First-principles data

Crystal	Case	Theory	Remark	Mean N-Ru ICOHP (added N bonded to 1 Al and 2 Ru) [eV]	Mean N-Ru bond order ICOBI (added N bonded to 1 Al and 2 Ru)	Mean N-Al ICOHP (added N bonded to 1 Al and 2 Ru) [eV]	Mean N-Al bond order ICOBI (added N bonded to 1 Al and 2 Ru)
N-covered RuAl(110) at a coverage of 1.0 N atoms/nm², starting from the clean surface	1.00 nm^2 surface supercell	r2SCAN+rVV10	from a provisional projection; r2SCAN+rVV10's magnetism here may be an artefact	-6.20	0.98	-4.77	0.53